Ti (titanium) in P6<sub>3</sub>/mmc, Ag<sub>i</sub> diffusion; PBEsol on r2SCAN geometries (remark: the same calculation in r2SCAN missed its lab check); highest saddle-point energy relative to the substitutional solute 3.03 eV
BN (boron nitride) in F-43m, slip by 1/2[1-10] on the (111) plane, on the shuffle plane, slip plane stretched equibiaxially by 2%; PBEsol on r2SCAN geometries (remark: not checked against measurements); γ<sub>us</sub> (normal relaxation only) 7107 mJ/m²
bare W(110) slab, MoOF4 adsorbed on a full inhibitor layer of acetic acid (bound by AcOH → C2H3O2* + ½ H2; 7.4 per nm²), less one molecule per cell,, A = 1.48 nm², P = 10 Pa; transition-state theory on rev-vdW-DF2//r2SCAN+rVV10 (remark: not checked against measurements; the inhibitors move aside, over an unknown barrier; with estimated vibrations); log10 of the fractional coverage of physisorbed or chemisorbed intact molecules in equilibrium with the gas at 400 °C, not counting reactions -7.3
C at the Σ11 (113)[1-10] symmetric tilt grain boundary in bcc Mo, one impurity atom per 0.99 nm²; r2SCAN (remark: not checked against measurements); ΔE<sub>FS</sub>, interstitial solute from bulk Mo to the cleaved surface, solute not relocated after cleavage (negative if bound) -2.20 eV
bare Ru(0001) slab, reaction [C4H9S]* + Hf(OiPr)4 → OiPr* + [C4H9S]Hf(OiPr)3 (Hf(OiPr)4 = tetraisopropoxohafnium) at a full inhibitor layer of butanethiol (bound by BuSH → C4H9S* + ½ H2; 5.7 per nm²), A = 1.57 nm², P = 10 Pa; transition-state theory on r2SCAN+rVV10 (remark: not checked against measurements; a structure isn't fully relaxed; a surface atom is drawn up, over an unknown barrier; an inhibitor lifts off the surface, over an unknown barrier; from a constrained structure, not a true saddle; the final products' energy is unknown; with estimated vibrations); common logarithm of the net per-site reaction rate in s⁻¹ at 150 °C, competition from other reactions ignored -76.9; common logarithm of the net per-site reaction rate in s⁻¹ at 250 °C, competition from other reactions ignored -63.1; common logarithm of the net per-site reaction rate in s⁻¹ at 350 °C, competition from other reactions ignored -53.7
a-Al<sub>2</sub>O<sub>3</sub> (7.2 OH/nm²), reaction O-H* + GaCl3 → O-GaCl2* + HCl at a full inhibitor layer of (dimethylamino)trimethylsilane (bound by SiMe3(NMe2) + H* → SiC3H9* + C2H7N; 2.7 per nm²), less one molecule per cell,, A = 1.11 nm², P = 10 Pa; transition-state theory on optB88-vdW//r2SCAN+rVV10 (remark: not checked against measurements; from a constrained structure, not a true saddle; one patch of a glass that a learned potential made; the slab has a lower form; the true top may be higher; with estimated vibrations); E<sub>a</sub>(from adsorbed state, 250 °C) in the Arrhenius rate law 1.25 eV; log10[k(250 °C)/s⁻¹] for the adsorbed precursor state reacting 1.0; log10 of the reactive uptake coefficient at 250 °C 0.0
slab model of the cubic ZrO<sub>2</sub> (111) surface (Fm-3m, free-standing, 8 cation layers), bare surfaces, constrained to its original symmetry; r2SCAN+rVV10 (remark: not checked against measurements; keeps its phase only while its symmetry is held); mean cation–O bond length for 3-coordinate O at the surface 2.22 Å; Bader partial charge averaged over surface oxygen atoms bridging 3 cations -1.35 e; mean cation–O bond length for 4-coordinate O at the surface 2.19 Å; Bader partial charge averaged over surface oxygen atoms bridging 4 cations -1.35 e
La2 Te5 in Cmcm, structure optimized with r2SCAN, axes chosen so that b > c > a; PBEsol + Boltzmann transport with a constant mean free path (remark: the same calculation in r2SCAN missed its lab check; without dispersion, so weakly bound layers or chains may lie too far apart; the mean Hall coefficient's sign depends on the scattering that is assumed; may not be converged; so anisotropic that a polycrystal's value can lie far from the mean; numerically unsure, as it hardly conducts in one direction); ordinary low-field Hall coefficient R<sub>H</sub> for B ∥ a at 295 K (negative for electrons) 11.2 ×10⁻¹⁰ m³/C; ordinary Hall coefficient R<sub>0</sub> at 295 K in a weak field parallel to b (negative for electron-like carriers) -0.191 ×10⁻¹⁰ m³/C; ordinary Hall resistivity per unit field ρ<sub>H</sub>/B at 295 K for weak B along c (negative for electron-like conduction) 2.92 ×10⁻¹⁰ m³/C; ordinary ⟨R<sub>H</sub>⟩ (295 K, B → 0, orientation average) 4.63 ×10⁻¹⁰ m³/C
gaseous SbH2Br; PBE0-D3(BJ); μ 2.20 D; HOMO level -7.52 eV; computed HOMO-LUMO energy gap 5.57 eV; zero-point vibrational energy 37.1 kJ mol⁻¹; S⦵(298 K) 290 J/(mol K); harmonic IR peak position of the most intense band 1955 cm^-1
amorphous phase of InGaZnO<sub>4</sub> (270 K/ps quench), O atom (bonded to 1 In, 2 Ga and 1 Zn; 2.89 Å from the defect) at interstitial H (charge -1; as H on metal; nearest metals Zn at 1.7 Å, In at 1.9 Å, Zn at 2.6 Å, Ga at 2.8 Å and Ga at 3.0 Å); HSE06 on r2SCAN geometries (remark: such values missed their lab check; a learned potential made the glass; usually not the lowest form at this charge); NQCC C_Q for ¹⁷O -2.03 MHz
F_O substitution in the Mo(110)/amorphous SiO<sub>2</sub>/Mo(110) sandwich containing 1.8 extra O per nm², in a-SiO<sub>2</sub>, 4.6 Å from the outermost atomic plane of the electrode at interface 1, coordinated by 2 Si, 8.9×10¹³ cm⁻²; r2SCAN (remark: one site in one model; includes another atom's leaving its site; includes a wider rearrangement of the stack; not checked against measurements); formation energy at the Fermi energy of the electrode, using F<sub>2</sub> and O<sub>2</sub> molecules as chemical potential references 0.69 eV
the gas-phase dissociative ionization e⁻ + MnMe → Mn + CH3⁺ + 2 e⁻; r2SCAN-D4//ωB97X-D3(BJ) (remark: not checked against measurements; a ground state's spin is unsure); thermochemical threshold E<sub>th</sub>(0 K) 11.82 eV
shorted MIM capacitor with a wurtzite Al<sub>0.67</sub>Sc<sub>0.33</sub>N(0001) dielectric and Mo(110) electrodes, 8 cation planes thick, ordered alloy with zigzag chains of the rarer cation, bcc Mo strained to fit the film, abrupt single-domain model, with 2/3 N added for each outermost cation at its top interface, polarized toward the top interface, at the interface that the polarization points away from; r2SCAN+rVV10 (remark: not checked against measurements); areal number density of film Sc to electrode Mo contacts 15.7 per nm²; min. contact length (film Sc to electrode Mo) 2.75 Å; mean interfacial bond length between film Sc and electrode Mo 3.29 Å
dissociative electron ionisation of isolated Hf(NH<sub>2</sub>)<sub>2</sub> (products: Hf(NH<sub>2</sub>), NH<sub>2</sub>⁺, 2 e⁻); r2SCAN-D4//ωB97X-D3(BJ) (remark: not checked against measurements; the spin-orbit correction may lower a closed shell slightly too much); thermochemical threshold E<sub>th</sub>(0 K) 15.26 eV
clean Si(100)-p(2×2) with buckled dimers, surface Si atom (bonded to 3 Si, and to Al of the adsorbate; 0.1 Å below the adsorbate-free surface's top heavy atom; one of 2 alike) beside reacted AlEt3 (split into C4H10Al (on Si) and C2H5 (on Si)), adsorption density 0.85 nm⁻²; r2SCAN on r2SCAN+rVV10 geometries (remark: other products may be lower); Si Bader charge (ground state) -0.30 e; final-state partial charge on Si from Bader analysis, including the charge of the core hole -1.43 e; range of initial-state Si 2p3/2 core-level shifts among like atoms (max − min) 0.27 eV
zinc oxide, K substitutional on Zn, charge -1, atom: O with 3 Zn at 1.90 to 1.91 Å and 1 K at 2.42 Å, 2.4 Å from the defect; r2SCAN; net Bader charge on O in the ground state -1.28 e; change in O Bader charge relative to the perfect crystal -0.01 e